Simulation summary

Within r²SCAN, Y2CoNi (P21/m) is found to have a plasma frequency of 2.10 eV, an rms band velocity at the Fermi level of 2.57 ×10⁵ m/s, a ρ·λ of 30.7 ×10⁻¹⁶ Ω m², a min. plasma freq. of 1.95 eV, a plasma frequency along the direction where it is highest of 2.23 eV and a resistivity × MFP along the best axis of 27.6 ×10⁻¹⁶ Ω m².
LaIrZn₃ (Cmcm) was studied in r²SCAN, where its plasma frequency equals 4.06 eV, its rms band velocity at the Fermi level equals 5.02 ×10⁵ m/s, its ρ·λ equals 16.0 ×10⁻¹⁶ Ω m², its min. plasma freq. equals 3.49 eV, its plasma frequency along the direction where it is highest equals 4.41 eV and its resistivity × MFP along the best axis equals 13.1 ×10⁻¹⁶ Ω m².
Within r²SCAN, Zr3Be2B4 (C2/m) is found to have a plasma frequency of 4.85 eV, an rms band velocity at the Fermi level of 5.87 ×10⁵ m/s, a ρ·λ of 12.8 ×10⁻¹⁶ Ω m², a min. plasma freq. of 4.54 eV, a plasma frequency along the direction where it is highest of 5.02 eV and a resistivity × MFP along the best axis of 11.9 ×10⁻¹⁶ Ω m².
Within r²SCAN, LaPd₂In₄ (Pnma) is found to have a plasma frequency of 3.89 eV, an rms band velocity at the Fermi level of 6.06 ×10⁵ m/s, a ρ·λ of 20.6 ×10⁻¹⁶ Ω m², a min. plasma freq. of 2.37 eV, a plasma frequency along the direction where it is highest of 5.50 eV and a resistivity × MFP along the best axis of 10.8 ×10⁻¹⁶ Ω m².
Within r²SCAN+rVV10, La₄Sb₃Se (P2/c) is found to have a plasma frequency of 3.05 eV, an rms band velocity at the Fermi level of 6.38 ×10⁵ m/s, a ρ·λ of 34.4 ×10⁻¹⁶ Ω m², a min. plasma freq. of 2.97 eV, a plasma frequency along the direction where it is highest of 3.14 eV and a resistivity × MFP along the best axis of 32.6 ×10⁻¹⁶ Ω m².
La₅ZnPb₃ (P6₃/mcm) was studied in r²SCAN, where its plasma frequency equals 2.12 eV, its rms band velocity at the Fermi level equals 2.68 ×10⁵ m/s, its ρ·λ equals 32.4 ×10⁻¹⁶ Ω m², its min. plasma freq. equals 1.29 eV, its plasma frequency along the direction where it is highest equals 3.20 eV and its resistivity × MFP along the best axis equals 15.4 ×10⁻¹⁶ Ω m².
Within r²SCAN, La₂CoSi₃ (P6/mmm) is found to have a plasma frequency of 1.98 eV, an rms band velocity at the Fermi level of 2.49 ×10⁵ m/s, a ρ·λ of 34.4 ×10⁻¹⁶ Ω m², a min. plasma freq. of 1.92 eV, a plasma frequency along the direction where it is highest of 2.11 eV and a resistivity × MFP along the best axis of 28.9 ×10⁻¹⁶ Ω m².
Within r²SCAN, Ti₅TaRu₄ (P4/mmm) is found to have a plasma frequency of 4.05 eV, an rms band velocity at the Fermi level of 4.29 ×10⁵ m/s, a ρ·λ of 14.2 ×10⁻¹⁶ Ω m², a min. plasma freq. of 2.85 eV, a plasma frequency along the direction where it is highest of 4.53 eV and a resistivity × MFP along the best axis of 11.4 ×10⁻¹⁶ Ω m².
Fe₄Zn (Fmmm) was studied in r²SCAN, where its plasma frequency equals 6.18 eV, its rms band velocity at the Fermi level equals 5.80 ×10⁵ m/s, its ρ·λ equals 9.23 ×10⁻¹⁶ Ω m², its min. plasma freq. equals 5.29 eV, its plasma frequency along the direction where it is highest equals 6.78 eV and its resistivity × MFP along the best axis equals 6.69 ×10⁻¹⁶ Ω m².
Nb₄ZnGaC₂ (P6̄m2) was studied in r²SCAN, where its plasma frequency equals 3.30 eV, its rms band velocity at the Fermi level equals 4.01 ×10⁵ m/s, its ρ·λ equals 20.0 ×10⁻¹⁶ Ω m², its min. plasma freq. equals 1.80 eV, its plasma frequency along the direction where it is highest equals 3.83 eV and its resistivity × MFP along the best axis equals 15.0 ×10⁻¹⁶ Ω m².
Within r²SCAN, BaSr2Au6 (P6/mmm) is found to have a plasma frequency of 4.71 eV, an rms band velocity at the Fermi level of 8.80 ×10⁵ m/s, a ρ·λ of 20.3 ×10⁻¹⁶ Ω m², a min. plasma freq. of 3.41 eV, a plasma frequency along the direction where it is highest of 5.24 eV and a resistivity × MFP along the best axis of 17.0 ×10⁻¹⁶ Ω m².
YbPuGe₂O₇ (C2) was studied in r²SCAN+U, where its plasma frequency equals 0.23 eV, its rms band velocity at the Fermi level equals 0.21 ×10⁵ m/s, its ρ·λ equals 214 ×10⁻¹⁶ Ω m², its min. plasma freq. equals 0.11 eV, its plasma frequency along the direction where it is highest equals 0.36 eV and its resistivity × MFP along the best axis equals 94.7 ×10⁻¹⁶ Ω m².
Within r²SCAN, Sc₅CoZn₄ (P4/mmm) is found to have a plasma frequency of 3.98 eV, an rms band velocity at the Fermi level of 4.15 ×10⁵ m/s, a ρ·λ of 13.6 ×10⁻¹⁶ Ω m², a min. plasma freq. of 3.29 eV, a plasma frequency along the direction where it is highest of 4.29 eV and a resistivity × MFP along the best axis of 12.1 ×10⁻¹⁶ Ω m².
Ta₂CrAl₃ (R3̄m) was studied in r²SCAN, where its plasma frequency equals 2.56 eV, its rms band velocity at the Fermi level equals 2.80 ×10⁵ m/s, its ρ·λ equals 22.6 ×10⁻¹⁶ Ω m², its min. plasma freq. equals 2.40 eV, its plasma frequency along the direction where it is highest equals 2.85 eV and its resistivity × MFP along the best axis equals 19.7 ×10⁻¹⁶ Ω m².
Cu₆Zn₅Al (Cmmm) was studied in r²SCAN, where its plasma frequency equals 8.66 eV, its rms band velocity at the Fermi level equals 12.8 ×10⁵ m/s, its ρ·λ equals 8.56 ×10⁻¹⁶ Ω m², its min. plasma freq. equals 8.46 eV, its plasma frequency along the direction where it is highest equals 8.92 eV and its resistivity × MFP along the best axis equals 8.07 ×10⁻¹⁶ Ω m².
Cu₃PO₄ (I4̄2m) was studied in r²SCAN, where its plasma frequency equals 0.81 eV, its rms band velocity at the Fermi level equals 1.68 ×10⁵ m/s, its ρ·λ equals 186 ×10⁻¹⁶ Ω m², its min. plasma freq. equals 0.75 eV, its plasma frequency along the direction where it is highest equals 0.84 eV and its resistivity × MFP along the best axis equals 166 ×10⁻¹⁶ Ω m².
Within r²SCAN, ZrSi2 (Pnma) is found to have a plasma frequency of 2.42 eV, an rms band velocity at the Fermi level of 5.51 ×10⁵ m/s, a ρ·λ of 48.9 ×10⁻¹⁶ Ω m², a min. plasma freq. of 2.16 eV, a plasma frequency along the direction where it is highest of 2.59 eV and a resistivity × MFP along the best axis of 45.4 ×10⁻¹⁶ Ω m².
Pd3Bi (I4/mmm) was studied in r²SCAN, where its plasma frequency equals 4.80 eV, its rms band velocity at the Fermi level equals 6.71 ×10⁵ m/s, its ρ·λ equals 15.2 ×10⁻¹⁶ Ω m², its min. plasma freq. equals 4.25 eV, its plasma frequency along the direction where it is highest equals 5.74 eV and its resistivity × MFP along the best axis equals 11.3 ×10⁻¹⁶ Ω m².
Within r²SCAN, Pt3Si (P4/mbm) is found to have a plasma frequency of 1.92 eV, an rms band velocity at the Fermi level of 3.49 ×10⁵ m/s, a ρ·λ of 50.1 ×10⁻¹⁶ Ω m², a min. plasma freq. of 1.83 eV, a plasma frequency along the direction where it is highest of 1.97 eV and a resistivity × MFP along the best axis of 48.9 ×10⁻¹⁶ Ω m².
Within r²SCAN, SrNiPtAl₅ (Imm2) is found to have a plasma frequency of 4.63 eV, an rms band velocity at the Fermi level of 7.09 ×10⁵ m/s, a ρ·λ of 18.0 ×10⁻¹⁶ Ω m², a min. plasma freq. of 4.05 eV, a plasma frequency along the direction where it is highest of 5.43 eV and a resistivity × MFP along the best axis of 13.5 ×10⁻¹⁶ Ω m².
Within r²SCAN+rVV10, Sb₃AsTe₃ (R3̄m) is found to have a plasma frequency of 0.69 eV, an rms band velocity at the Fermi level of 3.55 ×10⁵ m/s, a ρ·λ of 393 ×10⁻¹⁶ Ω m², a min. plasma freq. of 0.43 eV, a plasma frequency along the direction where it is highest of 0.79 eV and a resistivity × MFP along the best axis of 307 ×10⁻¹⁶ Ω m².
Within r²SCAN, V₆SiP (Pm3̄) is found to have a plasma frequency of 3.11 eV, an rms band velocity at the Fermi level of 1.90 ×10⁵ m/s and a ρ·λ of 11.6 ×10⁻¹⁶ Ω m².
ordered Hf₀.₅Zr₀.₅Pd (Pmc2₁) was studied in r²SCAN, where its plasma frequency equals 2.91 eV, its rms band velocity at the Fermi level equals 2.90 ×10⁵ m/s, its ρ·λ equals 18.2 ×10⁻¹⁶ Ω m², its min. plasma freq. equals 2.81 eV, its plasma frequency along the direction where it is highest equals 3.08 eV and its resistivity × MFP along the best axis equals 16.4 ×10⁻¹⁶ Ω m².
CaRhSi₂ (Cmcm) was studied in r²SCAN, where its plasma frequency equals 5.19 eV, its rms band velocity at the Fermi level equals 7.00 ×10⁵ m/s, its ρ·λ equals 13.1 ×10⁻¹⁶ Ω m², its min. plasma freq. equals 3.50 eV, its plasma frequency along the direction where it is highest equals 6.55 eV and its resistivity × MFP along the best axis equals 8.07 ×10⁻¹⁶ Ω m².